Crystal  Space group  Case  Functional  Result
Cl16NaTi6  P-3m1, no. 164  -  r2SCAN+rVV10  cell volume per atom 22.2 Å³/atom
AlCdGeN3  Cc, no. 9  -  HSEsol  cell volume per atom 11.8 Å³/atom
Ir2LaMgSi  P4/nmm, no. 129  -  DFT (PBE)  enthalpy of formation -0.67 eV per atom
A-type Ce2O3  -  -  r2SCAN meta-GGA  maximum local magnetic moment 0.90 Bohr magnetons; saturation magnetization 0.00 T; ferromagnetic stabilization energy relative to the lowest competing magnetic order -3 meV per magnetic atom
Ca5HSn3  I4/mcm, no. 140  -  r2SCAN+rVV10  enthalpy of formation -0.79 eV per atom
LaCo4B4  P42/n  no spin  r2SCAN meta-GGA  cell volume per atom 10.5 Å³/atom
GePd2Sr2  Fdd2, no. 43  -  r2SCAN meta-GGA  cell volume per atom 23.9 Å³/atom
CaKSb  P63/mmc, no. 194  -  r2SCAN+rVV10  mass per unit volume 3.54 g/cm³; formation energy with respect to competing phases 51 meV per atom; cohesive energy E_c 2.91 eV per atom
AsO4Sc  P2/c, no. 13  -  DFT (PBE)  enthalpy of formation -2.14 eV per atom
FeKNiP2  P4/nmm, no. 129  -  r2SCAN meta-GGA  enthalpy of formation -0.53 eV per atom
K2O  Pnma, no. 62  -  HSE06 hybrid DFT  theoretical smallest valence-to-conduction band separation at the same k-point 3.67 eV
zircon-type CrO4Tm  -  -  r2SCAN+U  theoretical specific capacity for lithium insertion 46 mAh/g; average voltage V_ave on Li uptake 2.47 V